First-principles data

[r²SCAN+rVV10] SrPd2Sn4 (311) [Cmcm, No. 63]: surface energy = 0.9 J/m2
[r²SCAN+U] K2CoO2 [P21/c]: volume = 19 Å³/atom
[r²SCAN, harmonic] Zr4N5 [I4/m]: lowest optical phonon at Γ (negative if imaginary) by r2SCAN = 85 cm⁻¹, highest phonon at Γ without the LO shift by r2SCAN = 573 cm⁻¹, lowest phonon among the waves that double the cell (negative if imaginary) by r2SCAN = 53 cm⁻¹, most imaginary phonon (negative, or 0 if there is none) by r2SCAN = 0 cm⁻¹, top of the phonon spectrum by r2SCAN = 643 cm⁻¹, mean phonon frequency by r2SCAN = 346 cm⁻¹
[r2SCAN] MnP-type PdSi [Pnma]: density = 7.56 g/cm³, energy above competing phases = 2 meV/atom, cohesive energy = 4.89 eV/atom, states at Fermi level = 0.25 per eV per atom; vs experiment: density 7.69 g/cm³